Computed values

rev-vdW-DF2 predicts that [CH3][N]1[Si]2[N]([CH3])[C]12[CH3] adsorbed on Ni/Si-terminated NiSi(010) (axes b < a < c) (remark: this method missed its lab check) has a formation energy (against CH4(g), NH3(g), SiH4(g) and H2(g)) of 2.56 eV.

DFT-r2SCAN gives interstitial H near the interface of SiO2 on Si0.75Ge0.25(001) strained to Si (5.4 Å into the amorphous SiO2 from interface 1, bonded to 1 O at charge +1, bonded to 1 Si at charge -1, Fermi level at the VBM of Si0.75Ge0.25, against H2 molecules) (remark: one site in one model; its depth differs with its charge; not checked against measurements) a formation energy (charge +1) of 1.76 eV.

HSE06 (relaxed in HSE06) gives amorphous indium gallium zinc oxide (In:Ga:Zn = 2:1:2 in atomic ratio) with interstitial oxygen (at a site where it rests at charge 0 as a peroxide ion, with O bonded to Zn at 2.10 Å, In at 2.20 Å, In at 2.23 Å, and O bonded to In at 2.30 Å, In at 2.41 Å, In at 2.44 Å, Fermi level at the conduction band minimum, against ½O2) (remark: a learned potential made the glass; not checked against measurements, and a related check on crystals missed; one site in one model) a formation energy (charge 0) of 0.98 eV, a formation energy (charge -1) of 0.40 eV and a formation energy (charge -2) of -0.90 eV.

DFT-HSE06 gives nitrogen on the oxygen site near the interface of SiO2 on polar-face GaN (1.2 Å into the amorphous SiO2 from interface 2, the N face, (000-1), of GaN against SiO2, at a site bonded to 2 Si, Fermi level at the VBM of GaN, against N2 molecules and O2 molecules) (remark: one site in one model; not checked against measurements) a formation energy (charge 0) of 4.19 eV and a formation energy (charge -1) of 5.90 eV.